DFT results

Formula  Symmetry  Theory  Result
SrCo3P2  C2/m  DFT-r2SCAN  resistivity–mean free path product along the worst axis 50.0 ×10⁻¹⁶ Ω m²; spin polarization of the current 48 %
Sc12MoC7  R-3  DFT-r2SCAN  resistivity–mean free path product along the worst axis 37.4 ×10⁻¹⁶ Ω m²
La2Mg3Sn2  C2/m  DFT-r2SCAN  resistivity–mean free path product along the worst axis 33.9 ×10⁻¹⁶ Ω m²
Ca2MnIr4Si3  P-4m2  DFT-r2SCAN  resistivity–mean free path product along the worst axis 29.8 ×10⁻¹⁶ Ω m²
WNiPt6  I4/mmm  DFT-r2SCAN  resistivity–mean free path product along the worst axis 11.9 ×10⁻¹⁶ Ω m²
Sc2CrZrS6  R3  DFT-r2SCAN  resistivity–mean free path product along the worst axis 74.7 ×10⁻¹⁶ Ω m²; spin polarization of the current 100 %
Mg2Ir5PtB2  P4/mbm  DFT-r2SCAN  resistivity–mean free path product along the worst axis 27.5 ×10⁻¹⁶ Ω m²
La8GeTe4S3  R-3m  r²SCAN+rVV10  resistivity–mean free path product along the worst axis 54.4 ×10⁻¹⁶ Ω m²
TaRh5In4  P4/mmm  DFT-r2SCAN  resistivity–mean free path product along the worst axis 15.1 ×10⁻¹⁶ Ω m²
Pd3AuBi2Sb6  R-3  DFT-r2SCAN  resistivity–mean free path product along the worst axis 27.3 ×10⁻¹⁶ Ω m²
ZrFeB4  Pbam  DFT-r2SCAN  resistivity–mean free path product along the worst axis 37.9 ×10⁻¹⁶ Ω m²
TiCr6P4  P-6m2  DFT-r2SCAN  resistivity–mean free path product along the worst axis 90.3 ×10⁻¹⁶ Ω m²
IrAu8  I4/mmm  DFT-r2SCAN  resistivity–mean free path product along the worst axis 10.9 ×10⁻¹⁶ Ω m²
BaInGe2Se6  C2/c  r²SCAN+rVV10  resistivity–mean free path product along the worst axis 128 ×10⁻¹⁶ Ω m²
MgSc2S3  P-3m1  DFT-r2SCAN  resistivity–mean free path product along the worst axis 230 ×10⁻¹⁶ Ω m²
La3Au9Sn2  Immm  DFT-r2SCAN  resistivity–mean free path product along the worst axis 30.1 ×10⁻¹⁶ Ω m²
MnAu6Al  I4/mmm  DFT-r2SCAN  resistivity–mean free path product along the worst axis 13.4 ×10⁻¹⁶ Ω m²; spin polarization of the current 26 %
Ni7Pt5  Pmmm  DFT-r2SCAN  resistivity–mean free path product along the worst axis 9.40 ×10⁻¹⁶ Ω m²; spin polarization of the current 28 %
ScTi2AuN  P4/mmm  DFT-r2SCAN  resistivity–mean free path product along the worst axis 49.9 ×10⁻¹⁶ Ω m²
Nb5Pt4Au  P4/mmm  DFT-r2SCAN  resistivity–mean free path product along the worst axis 14.9 ×10⁻¹⁶ Ω m²
La5SnSb4  I4/m  r²SCAN+rVV10  resistivity–mean free path product along the worst axis 49.3 ×10⁻¹⁶ Ω m²
Sc2Ni  C2/m  DFT-r2SCAN  resistivity–mean free path product along the worst axis 40.0 ×10⁻¹⁶ Ω m²; spin polarization of the current 27 %
Sc3RhPt2  Cmmm  DFT-r2SCAN  resistivity–mean free path product along the worst axis 9.24 ×10⁻¹⁶ Ω m²
MnCu8Ga2  C2/m  DFT-r2SCAN  resistivity–mean free path product along the worst axis 17.9 ×10⁻¹⁶ Ω m²